Calculated properties

Compound & Symmetry & System & Theory & Remark & Result \\
\hline
Ti$_{5}$O & C2/c, #15 & - & r²SCAN & - & density of electronic states g(E) within roughly 0.4 eV on either side of the Fermi level 0.761 states/eV per atom \\
Nb$_{5}$Ge$_{3}$ & Fmmm, #69 & - & r²SCAN+SOC & - & density of electronic states g(E) within roughly 0.4 eV on either side of the Fermi level 0.405 states/eV per atom \\
A15 Nb3Ge & Pm-3n & Li substituting for Ge, 12.5% Li & PBEsol & doubtful: the average over energy may be far from the value at the Fermi level itself, and can even change the other way & density of electronic states g(E) within roughly 0.4 eV on either side of the Fermi level 1.113 states/eV per atom \\
Fe$_{16}$IrAu & C2/m, #12 & - & MACE-MPA-0 (machine-learned potential) & - & bulk modulus K 186 GPa \\
Zr3AlC2 MAX phase & P63/mmc & Sn substituting for Al, 1 in 6 & r²SCAN & - & density of electronic states g(E) within roughly 0.4 eV on either side of the Fermi level 0.257 states/eV per atom \\
CdCo$_{2}$F$_{6}$ & P$\bar{3}$1m, #162 & - & PBEsol & - & shear modulus (VRH average) 19.82 GPa; Young's modulus E in the Hill approximation 55.41 GPa; C$_{11}$ 108.0 GPa; C$_{12}$ 82.68 GPa; C$_{13}$ 82.21 GPa; C$_{33}$ 102.8 GPa \\
La$_{6}$Al$_{2}$NO & Fm$\bar{3}$m, #225 & zinc replacing aluminum, sublattice concentration 1/8 & LDA & - & density of electronic states g(E) within roughly 0.4 eV on either side of the Fermi level 0.573 states/eV per atom \\
Ti$_{2}$Ag & I4/mmm, #139 & tantalum replacing silver, sublattice concentration 1/9 & r²SCAN & - & lattice parameter a 2.955 Å; lattice parameter c 11.76 Å; ⟨d⟩ from the doped site to its 12 NNs 2.914 Å; volume change per atom 0.240 % \\
Cs$_{2}$KLi$_{3}$Se$_{3}$O$_{12}$ & Imm2, #44 & - & SevenNet-0 (machine-learned potential) & - & largest normal-mode wavenumber at the simulation cell's Brillouin-zone center 914.6 cm^-1 \\
InVO4 & Cmcm & Na substituting for In, 1 in 6 & DD-r²SCANH & - & calculated gap between the highest occupied and lowest unoccupied levels 3.295 eV; total spin magnetic moment of the cell 2 μ_B; maximum local spin moment 0.588 μ_B \\
SrCaPtAu & F-43m & (110) surface, 5.1 Å film & r²SCAN+rVV10 & doubtful & WF 2.49 eV \\
ScHfZr2N4 & P2/m & neutral Hf-on-Sc antisite, 32-atom cell & r²SCAN & - & density of electronic states g(E) within roughly 0.4 eV on either side of the Fermi level 0.280 states/eV per atom \\